## SiCl4 adsorbed on Co/Si-terminated CoSi(100) precovered with 13.7 Si per nm², 1.17 nm² cell
rev-vdW-DF2 results
intra-adsorbate Cl–Si bond length: 2.04 Å